hexagonal Ag6ZnGa (space group P-6m2, no. 187); EV93 (remark: doubtful: the k-mesh, or the interpolation on it, may be too coarse); average DOS within approximately ±0.2 eV of the Fermi level 0.292 states/eV per atom
hexagonal V5Ge3 (space group P6_3/mcm, no. 193), +1% [1-100] uniaxial strain; r2SCAN (remark: doubtful); cell parameter a 7.310 Å; lattice parameter c 4.942 Å; theoretical density 6.912 g/cm³; mean nearest-neighbor separation 2.480 Å; d_min(Ge–first shell) 2.479 Å; longest center-to-vertex distance in the Ge coordination polyhedron 2.962 Å [experimental value: unstrained V5Ge3 (Mn5Si3 type, P63/mcm): a = 7.29 Å]
cubic perovskite TlNiF3; MACE-MPA-0 (machine-learned potential) (remark: not the ground state); isotropic aggregate VP 3.941 km s⁻¹; vt (polycrystal) 2.100 km s⁻¹; Debye temperature (elastic) 288.2 K
tetragonal TiGeO4 (space group I-4, no. 82), biaxially strained by +1.5% in the (001) plane; r2SCAN; electron band mass 2.23 m_0
monoclinic Ag5Se2Cl (space group C2/m, no. 12); HSE06; cell parameter a 7.032 Å; cell length b 7.157 Å; lattice parameter c 8.033 Å; theoretical density 6.701 g/cm³; mean nearest-neighbor separation 2.619 Å; β angle of the conventional unit cell 116.1 degrees
tetragonal GdNiBi2 (space group P4/nmm, no. 129); r2SCAN; magnetization M 1.77 μB per atom
YAlTa2O8 (space group I-4); B3LYP; calculated Eg 5.28 eV
NiTaF6 (space group P4/mmm), P4/mmm order with 67% unlike pairs; MACE-MPA-0 (machine-learned potential); ΔE relative to the Fm-3m configuration 70.71 meV per atom
PbCd4S3Se2 (space group R3m); r2SCAN; enthalpy of formation -0.69 eV/atom
hexagonal RbCaLuF6 (space group P-6, no. 174); r2SCAN; lowest zone-center optical phonon frequency (negative if imaginary) 69.17 cm-1
orthorhombic Ba3PbO4 (space group Cmmm, no. 65); PBEsol; lowest zone-center optical phonon frequency (negative if imaginary) -128.1 cm-1; mean high-frequency relative permittivity 5.351; directionally averaged long-wavelength refractive index 2.313
rhombohedral Mg3SnSeTe3 (space group R3m, no. 160); LDA (remark: doubtful: the gap is so narrow that the bands may be crossed or inverted); calculated min. direct gap 1.094 eV
rhombohedral Ti2HfVN4 (space group R3m, no. 160), biaxially strained by -1.5% in the (0001) plane; PBEsol; average DOS within approximately ±0.2 eV of the Fermi level 0.479 states/eV per atom; strain energy 7.357 meV per atom; average in-plane stress (tensile positive) -8.107 GPa
orthorhombic MoPtAu (space group Cmmm, no. 65), keeping the MoPdPt lattice; PET-OMat-S (machine-learned potential); polycrystalline shear modulus in the Voigt-Reuss-Hill approximation 78.61 GPa; VRH-averaged elastic modulus E 214.7 GPa; Voigt-Reuss-Hill Poisson ratio ν_VRH 0.365; isotropic aggregate VP 4.590 km s⁻¹; vt (polycrystal) 2.113 km s⁻¹; Debye temperature (elastic) 285.2 K
monoclinic GePSe (space group C2/m, no. 12); r²SCAN+D3(BJ); orientationally averaged effective hole mass (harmonic average) 0.574 m_0
trigonal CsInCdCl6 (space group P312, no. 149); PET-OMAD-S (machine-learned potential); atomic volume 33.0 Å3/atom
rhombohedral GeI3 (space group R-3, no. 148); r²SCAN+D3(BJ); electron band mass 1.12 m_0
BaNi2Ga (space group P63/mmc); HSE06; atomic volume 20.8 Å3/atom
cubic PuRh3 (space group Pm-3m, no. 221); MS-B86bl; average DOS within approximately ±0.2 eV of the Fermi level 4.340 states/eV per atom; mean Fermi velocity ⟨vF⟩ 1.026 10⁵ m/s
tetragonal YAuAg (space group I4mm, no. 107); r2SCAN; calculated Eg 0.00 eV
monoclinic Ca2N2S (space group C2/c, no. 15); MS-PBEl; average DOS within approximately ±0.2 eV of the Fermi level 0.468 states/eV per atom
tetragonal ordered Mn3Si0.5Ge0.5C (space group I-42m, no. 121), biaxially strained by +2% in the (001) plane; r2SCAN; cell parameter a 5.347 Å; lattice parameter c 8.288 Å; theoretical density 6.368 g/cm³; mean nearest-neighbor separation 2.088 Å; d_min(Si–first shell) 2.446 Å; longest center-to-vertex distance in the Si coordination polyhedron 2.674 Å
orthorhombic In5N2Sb3 (space group Imm2, no. 44), under 1 GPa pressure; optB88-vdW; average DOS within approximately ±0.2 eV of the Fermi level 0.256 states/eV per atom
orthorhombic Ti5MoFe6 (space group Immm, no. 71), +3.6% [100] uniaxial strain; EAM (force field); atomic volume 14.2 Å3/atom
monoclinic C2H6Hg (space group P2_1/c, no. 14), keeping the C2H6Zn lattice; HSE06+D3 (remark: doubtful); orientationally averaged effective hole mass (harmonic average) 1.335 m_0
tetragonal Pd5Ag4 (space group I4/m, no. 87); PBEsol; average DOS within approximately ±0.2 eV of the Fermi level 0.620 states/eV per atom
monoclinic Bi3SbS3 (space group P2_1/m, no. 11), +2% biaxial (100) strain at constant perpendicular cell length; r2SCAN; calculated min. direct gap 0.837 eV
rhombohedral MgAlInHfO6 (space group R3, no. 146); HSE06; atomic volume 10.9 Å3/atom
tetragonal SrAs4O6Br2 (space group I4/mmm, no. 139); rVV10 (remark: without LO-TO splitting); highest phonon wavenumber at q = 0 (without LO–TO splitting) 479 cm-1
rhombohedral ordered Mg0.25Hg0.5Zn0.25Se (space group R3m, no. 160); PET-OMat-S (machine-learned potential); enthalpy of formation -0.56 eV/atom
tetragonal AuAlGeSe4 (space group I-4, no. 82); HSE06; elastic stiffness constant C33 59.39 GPa; elastic stiffness constant C44 27.89 GPa; Voigt-Reuss-Hill Poisson ratio ν_VRH 0.260; isotropic aggregate VP 3.392 km s⁻¹; vt (polycrystal) 1.933 km s⁻¹; Debye temperature (elastic) 218.5 K
orthorhombic MoPtGa (space group Cmmm, no. 65), +1% [100] uniaxial strain; PBEsol+DMFT; maximum PM-phase persistent d-shell moment 0.190 Bohr magnetons; max. instantaneous d moment 1.785 Bohr magnetons; quasiparticle mass enhancement 1.129